Simulation summary

Crystal & Symmetry & System & Theory & Remark & Result \\
\hline
gaseous PbCl⁺ & - & singlet, cation of: lead monochloride & ωB97X-D3(BJ) & - & energy of zero-point vibrations 0.025 eV; harmonic vibrational wavenumber 403 1/cm \\
amorphous InGaZnO$_{4}$ with a low mass density of 5.24 g cm⁻³ & - & O atom (bonded to 3 In and 1 Zn at 2.10 to 2.29 Å), non-defective cell, melt-quench realization 3 & r²SCAN & such values missed their lab check; a learned potential made the glass & oxygen-17 quadrupolar coupling C_Q 1.14 MHz; η (EFG) 0.60 \\
indium phosphide (InP) & - & Ir on the In site (Ir$_{In}$), using elemental reference phases for the atomic chemical potentials & r²SCAN+rVV10 with HSE06 band edges & not checked against measurements & midgap formation energy 2.00 eV; defect charge state q (E$_{F}$ at midgap) 1 e \\
Ru-Al compound RuAl & Pm$\bar{3}$m, cubic & unsupported (110) film with a thickness of 0.63 nm, made, 3 layers of atoms, upper face decorated with ordered hydrogen adatoms at an areal density of 7.9 nm⁻² & RPBE on rescaled r²SCAN geometries & functionals differ widely on its moments & largest local magnetic moment on any atom 0.00 Bohr magnetons \\
the aqueous reaction HOCl + SiH(OSiH3)3 → HCl + Si(OH)(OSiH3)3 & - & undissociated molecules at 1 mol/L in pure water, no explicit solvent & ωB97M-V/SMD//B3LYP-D4 & checked against only a few measurements & free energy of reaction ΔG$_{r}$ (T = 25 °C) -357.9 kJ mol⁻¹; electronic reaction energy ΔE -366.2 kJ mol⁻¹ \\
short-circuited SrRuO$_{3}$/BaTiO$_{3}$/SrRuO$_{3}$ (001) capacitor with a tetragonal P4mm film and RuO$_{2}$-terminated electrodes & - & 17 cation planes thick, ending in BaO, cubic perovskite SrRuO3 strained to fit the film, abrupt single-domain model, with Pb in place of all the outermost cations at its top interface, polarized away from the top interface, at the interface that the polarization points away from & r²SCAN+rVV10 & not checked against measurements & N$_{contacts}$/A for Pb(film)–Sr(electrode) 6.4 per nm²; minimum distance between Pb in the film and Sr in the electrode 3.99 Å; interatomic distance averaged over Pb(film)···Sr(electrode) contacts 3.99 Å \\
Al & Fm-3m & Sn on Al's site at the intrinsic stacking fault on (111) & PBEsol on rescaled r²SCAN geometries (VASP) & not checked against measurements & segregation energy at the site closest to the fault plane (negative = bound) -0.086 eV \\
amorphous Si$_{3}$N$_{4}$ with areal densities of 4.3 × 10¹⁴ NH$_{2}$/cm² and 4.3 × 10¹⁴ NH/cm² & - & surface Si atom (bonded to 4 N; 3.6 Å below the adsorbate-free surface's top heavy atom) beside intact adsorbed Sn(NMe2)4, at a coverage of 0.86/nm² & r²SCAN ΔSCF on r²SCAN+rVV10 geometries & its lab check passed, but had no case like this; one small patch, and a learned potential made the glass; the surface is metastable, as it has a lower form; partly dissociated, with a bond stretched by over 18%; a bond of the surface opens & Si 2p3/2 binding energy (referenced to the vacuum level of the adsorbate-free surface, calibrated to one measured line) 105.26 eV; Si 2p3/2 binding energy shift relative to the substrate peak 0.03 eV; Si 2p3/2 CLS in the initial-state approximation, relative to the substrate peak 0.09 eV; ΔBE_final(Si 2p3/2) vs. substrate peak -0.06 eV \\
alpha-quartz SiO$_{2}$ & P3$_{2}$21, trigonal & C–P defect pair (C$_{O}$–P$_{Si}$), charge +1, spin 1, about C1 symmetry, nucleus: O with 1 P at 1.53 Å and 1 Si at 1.68 Å, 2.65 Å from the atom with the most spin & HSE & - & oxygen-17 hyperfine interaction tensor eigenvalue closest to zero -0.41 MHz; ¹⁷O principal hyperfine coupling constant (middle by magnitude) 1.31 MHz; ¹⁷O A-tensor eigenvalue of largest magnitude -7.29 MHz; core-polarization contribution to the ¹⁷O isotropic hyperfine coupling constant 2.49 MHz \\
gallium arsenide (GaAs) & - & O in an interstitial position (O$_{i}$), most favourable atomic arrangement for each defect charge & DD-r²SCAN & - & minimum principal component of the elastic dipole tensor for q = 0 (positive = expansive) 2.5 eV; median of the three elastic dipole tensor eigenvalues for the defect with charge 0 (positive when the crystal tends to expand) 2.7 eV; highest principal component of the elastic dipole tensor, P$_{max}$ (charge state 0, positive for expansion of the host) 13.3 eV \\
oxygen vacancy (V_O) in amorphous gallium zinc oxide with Ga:Zn = 1:1 & - & number of atoms: 162, sample index: 6 & r²SCAN + transition-state theory & a learned potential made the glass; not checked against measurements & base-10 logarithm of the defect diffusivity in cm²/s at 100 °C in the +2 charge state -23.5; base-10 logarithm of the defect diffusivity in cm²/s at 200 °C in the +2 charge state -19.1; base-10 logarithm of the defect diffusivity in cm²/s at 300 °C in the +2 charge state -16.2; base-10 logarithm of the defect diffusivity in cm²/s at 400 °C in the +2 charge state -14.2 \\
Al-Li compound Al$_{3}$Li & Pm$\bar{3}$m, cubic & Al vacancy (V$_{Al}$) & RPBE + defect scattering theory & not checked against measurements & residual resistivity per atomic percent in the dilute limit 6.04 μΩ cm per at.% \\